According to DFT (PBE), ordered Cd0.25Mg0.25Zn0.5S in P-42m, tetragonal has a hole conductivity effective mass (directional harmonic mean) of 0.437 m_0.
At the DFT (PBE) level, ordered Na0.5Li0.5Ta0.5Nb0.5O3 in R3, rhombohedral (SL with (m, n) = (1, 1)) shows a volume per atom of 11.7 A^3/atom.
At the DFT (PBEsol) level, ordered Sc0.5Al0.5BN2 in P3m1, trigonal (SL with (m, n) = (1, 1)) shows a hole conductivity effective mass (directional harmonic mean) of 0.790 m_0.
According to DFT (PBE), stannite copper manganese tin selenide has a magnetic moment of 0.60 Bohr magnetons per atom.
According to DFT (PBE), a 2D slab of SSeW (bilayer, 180° twist, Se on top of S) (remark: doubtful) has an ionisation energy of 5.74 eV.
At the rSCAN level, NbPdSi3Ti2V in Pmm2, orthorhombic (SL with (m, n) = (1, 1)) shows a DOS within ~0.4 eV of EF of 0.628 states/eV per atom.
At the SevenNet-0 (machine-learned potential) level, AgCu2Ni in I4/mmm, tetragonal shows a formation energy from the elements of 0.14 eV atom⁻¹.
At the PET-OMAD-S (machine-learned potential) level, Li4Hf2TaV in Pmm2 (1 + 1 superlattice) shows a formation energy from the elements of 0.42 eV atom⁻¹.
At the HSE06@PBE level, HfSn3S8 in R-3m shows a theoretical E_gap of 1.58 eV.
According to DFT-LDA, a 2D slab of GeHgSe2 has a theoretical E_gap of 0.18 eV.
According to DFT (PBE), Na2MgGeO4 in C2/m (remark: doubtful: it includes the strain energy of another functional's geometry) has a formation energy from the elements of -1.92 eV atom⁻¹.
At the r2SCAN meta-GGA level, MoWGe2Si2 in C2/m (2 + 2 superlattice) (remark: doubtful: it includes the strain energy of another functional's geometry) shows a formation energy from the elements of -0.17 eV atom⁻¹.
According to DFT (PBE), a 2D slab of PtSSe (parallel bilayer, S-on-S stacking) (remark: doubtful) has an ionisation energy of 4.59 eV.
At the PBE0@PBE level, a sheet of BiSbSe2Te (two layers, parallel, Se over Te) shows a conduction band minimum below the vacuum level of 4.29 eV.
According to EAM (force field), Ag2AlCu in P4/mmm, tetragonal has a volume per atom of 15.8 A^3/atom.
According to DFT (PBEsol), ordered Ga0.5Al0.5As0.25P0.5Sb0.25 in Pm, monoclinic (remark: doubtful: the gap is so narrow that the bands may be inverted) has a hole conductivity effective mass (directional harmonic mean) of 0.179 m_0.